At the DFT-PBE level, a film with its surfaces parallel to the (111) planes of Ag (silver) (about 7 Å thick, with Fe for the outermost Ag) shows a density of electronic states g(E) within roughly 0.2 eV on either side of the Fermi level of 1.642 states/eV per atom, a spin polarisation in the vicinity of the Fermi level of -78.65 % and a largest on-site spin moment of 3.048 Bohr magnetons. According to DFT-r2SCAN, a B2 CoTi(1 1 0) slab (Pm3̄m, No. 221) (12.7 Å film) (remark: doubtful) has a density of electronic states g(E) within roughly 0.2 eV on either side of the Fermi level of 0.573 states/eV per atom, a spin polarisation in the vicinity of the Fermi level of 31.07 % and a largest on-site spin moment of 1.403 Bohr magnetons. At the DFT-PBE level, a WVO₄(1 0 0) slab (Cmmm, No. 65) (10.0 Å film) shows a density of electronic states g(E) within roughly 0.2 eV on either side of the Fermi level of 0.425 states/eV per atom and a spin polarisation in the vicinity of the Fermi level of 55.00 %. According to DFT-r2SCAN, a B19 WIr(1 0 0) slab (Pmma, No. 51) (11.1 Å film) has a density of electronic states g(E) within roughly 0.2 eV on either side of the Fermi level of 0.688 states/eV per atom. At the DFT-PBEsol level, TiO (titanium monoxide) (P6̄m2, No. 187) (remark: doubtful) shows a density of electronic states g(E) within roughly 0.2 eV on either side of the Fermi level of 0.033 states/eV per atom. At the AM05 level, a rock-salt titanium nitride(0 0 1) slab (4.3 Å film) shows a density of electronic states g(E) within roughly 0.2 eV on either side of the Fermi level of 0.480 states/eV per atom. According to DFT-PBEsol, a (112̄0)-oriented surface of LiFeO₂ (lithium iron(III) oxide) (R3̄m, No. 166) (5.6 Å film) has a density of electronic states g(E) within roughly 0.2 eV on either side of the Fermi level of 0.421 states/eV per atom and a largest on-site spin moment of 3.162 Bohr magnetons. At the DFT-PBE level, a film with its surfaces parallel to the (112̄0) planes of ordered Cd₀.₅Zn₀.₅ (about 9 Å thick, with Mg for the outermost Cd) (remark: doubtful) shows a density of electronic states g(E) within roughly 0.2 eV on either side of the Fermi level of 0.461 states/eV per atom. At the DFT (LDA) level, a HfWO₄(0 1 0) slab (Cmmm, No. 65) (13.9 Å film) shows a density of electronic states g(E) within roughly 0.2 eV on either side of the Fermi level of 0.662 states/eV per atom. At the PBE+D3(BJ) level, BaMg₂Tl (Fm3̄m, No. 225) (remark: doubtful) shows a density of electronic states g(E) within roughly 0.2 eV on either side of the Fermi level of 0.345 states/eV per atom. At the DFT (LDA) level, a Si₃CGe₂(112̄0) slab (P3m1, No. 156) (5.4 Å film) shows a density of electronic states g(E) within roughly 0.2 eV on either side of the Fermi level of 0.412 states/eV per atom. According to DFT-PBE, an AuCdSb(1 1 0) slab (F4̄3m, No. 216) (7.1 Å film) has a density of electronic states g(E) within roughly 0.2 eV on either side of the Fermi level of 0.447 states/eV per atom. According to LDA+SOC, AlB2-type yttrium diboride (P6/mmm, No. 191) has a density of electronic states g(E) within roughly 0.2 eV on either side of the Fermi level of 0.330 states/eV per atom and a mean carrier speed at the Fermi energy of 6.038 10⁵ m/s. At the DFT-PBEsol level, Hf₂CH (R3̄m, No. 166) shows a density of electronic states g(E) within roughly 0.2 eV on either side of the Fermi level of 0.485 states/eV per atom and a mean carrier speed at the Fermi energy of 4.382 10⁵ m/s. According to DFT (LDA), ordered GaTe₀.₅Se₀.₅ (Cm, No. 8) has a density of electronic states g(E) within roughly 0.2 eV on either side of the Fermi level of 0.022 states/eV per atom. At the AM05 level, WC-type niobium nitride shows a density of electronic states g(E) within roughly 0.2 eV on either side of the Fermi level of 0.117 states/eV per atom. At the DFT (LDA) level, the (100) surface of WMoSi4 (C2/m) (15.6 Å film) shows a density of electronic states g(E) within roughly 0.2 eV on either side of the Fermi level of 0.312 states/eV per atom. At the SCAN level, CaPd₂As₂ (I4/mmm, No. 139) shows a density of electronic states g(E) within roughly 0.2 eV on either side of the Fermi level of 0.370 states/eV per atom. According to DFT (LDA), a (001) film of MgCuAl2 (about 11 Å thick, with In for the outermost Al) (remark: doubtful) has a density of electronic states g(E) within roughly 0.2 eV on either side of the Fermi level of 0.459 states/eV per atom. At the DFT-PBEsol level, GaAlNAs (P3m1, No. 156) shows a density of electronic states g(E) within roughly 0.2 eV on either side of the Fermi level of 0.136 states/eV per atom and a mean carrier speed at the Fermi energy of 4.192 10⁵ m/s. According to PW91, the (010) surface of TiCrH (Amm2) (6.4 Å film) (remark: doubtful) has a density of electronic states g(E) within roughly 0.2 eV on either side of the Fermi level of 0.984 states/eV per atom. At the RPBE level, a Cu₄Al₃(112̄0) slab (R3̄m, No. 166) (6.7 Å film) shows a density of electronic states g(E) within roughly 0.2 eV on either side of the Fermi level of 0.330 states/eV per atom. According to DFT-r2SCAN, a SrCu₂Sb₂(1 0 0) slab (P4/nmm, No. 129) (6.8 Å film) has a density of electronic states g(E) within roughly 0.2 eV on either side of the Fermi level of 0.406 states/eV per atom. At the PBE+D3(BJ) level, a free-standing 2D crystal of HfZrTiSe₆ (Cm, No. 8) (2 layers) (remark: doubtful) shows a density of electronic states g(E) within roughly 0.2 eV on either side of the Fermi level of 0.135 states/eV per atom.